Computed values

compound & system & theory & remark & core-level O 1s binding energy (from the vacuum level of the adsorbate-free surface, calibrated to one measured line) [eV] & core-level O 1s binding-energy shift (relative to the substrate's own line) [eV] & initial-state part of the O 1s shift (relative to the substrate's own line) [eV] & final-state (screening) part of the O 1s shift (relative to the substrate's own line) [eV] \\
\hline
bare monoclinic HfO2(-111) & surface O atom (bonded to 3 Hf, and to Ga of the adsorbate; 0.3 Å below the adsorbate-free surface's top heavy atom) beside the adsorbed product of the step GaEt3 → GaEt2* + Et*, coverage 0.76 per nm² & r²SCAN ΔSCF on r²SCAN+rVV10 geometries & its lab check passed, but had no case like this; the product may have lower forms & 535.49 & 0.00 & 0.01 & -0.01 \\